| Formula | Space group | lab value | Method | Result |
|---|---|---|---|---|
| chalcopyrite As₂MgSn | - | - | a model fitted to full electron-phonon transport (PBEsol, on bands fitted to HSE06's) | maximum n-type power factor (direction-averaged, from a model fitted to full matrix elements) 16 μW/(cm K²) |
| CuIn₃Se₅ | P1 | CuIn3Se5 (phase not stated): band gap = 1.21 eV (ordered vacancy compound, depends on preparation) | r2SCAN meta-GGA | calculated band gap 0.56 eV |
| barium nickelate | P6₃cm | - | HSEsol | calculated band gap 3.38 eV |
| Ni₃Pt₄Ta | I4/mmm | - | r2SCAN meta-GGA | formation enthalpy -0.40 eV per atom |
| Sc4Ir2Pd | R-3m | - | r2SCAN meta-GGA | theoretical density 8.44 g/cm³; energy above the lowest-energy combination of other phases -16 meV atom⁻¹; cohesive energy 5.90 eV per atom; density of states at the Fermi level 0.51 per eV per atom |
| CdCu₂Se₄Si | P-42m | - | r2SCAN meta-GGA | average volume per atom 22.5 Å³/atom |
| ordered GaAs₀.₈₇₅P₀.₁₂₅ | F-43m | - | r2SCAN meta-GGA | formation enthalpy -0.46 eV per atom |
| CuS₂Sc | P3m1 | - | r2SCAN meta-GGA | max. principal κ_L (300 K, BTE, r2SCAN) 4.83 W/m-K; r2SCAN isotope effect P = (κ_pure − κ_nat)/κ_nat on the lattice thermal conductivity at 300 K 0.37 % |